formula; symmetry; system; method; remark; ionization energy [eV]
(110) chalcopyrite MgSiAs₂ surface; -; 6.3 Å thick film; WC; -; 4.99
Si2GeSn; P3m1; (11-20) surface, 8.2 Å film, hydrogen-capped; DFT-PBEsol; -; 4.70
As₂Te₃; -; sheet; PBE+rVV10L; -; 4.75
(010) BiSbSe₃ surface; No. 9; 7.5 Å thick film; DFT-PBEsol; -; 5.13
BN; P-6m2; sheet, 2 layers; DFT-HSE06; doubtful; 6.61
BaSrF2Cl2; Imma; (110) surface, 8.6 Å film; HSE06@PBE; -; 7.53
2H-WTe2; P63/mmc; sheet, 2 layers; DFT-HSE06; -; 4.97
(010) RbCsSiBrI₅ surface; No. 44; 7.9 Å thick film; DFT (LDA); -; 5.83
ilmenite-type MgSnO3; R-3; (0001) surface, 9.3 Å film; DFT-PBE; -; 5.96
(11-20) Zn₂AsBr surface; No. 160; 6.1 Å thick film; DFT-HSE06; -; 5.78
AgCu3O2; -; (0001) film, about 12 Å thick (on the ordered crystal's own axes), with S for the outermost O; HSEsol; -; 6.26
(11-20) InN surface; -; 5.3 Å thick film; DFT (LDA); -; 5.48
GeC; -; sheet; DFT-PBE; -; 4.87
lonsdaleite (C); P63/mmc; (10-11) surface, 8.7 Å film, hydrogen-capped; DFT-PBE; -; 3.28
ScTeI; -; sheet; WC; doubtful; 5.84
(11-20) ordered InP₀.₄As₀.₆ surface; No. 160; 6.5 Å thick film; rev-vdW-DF2; -; 5.18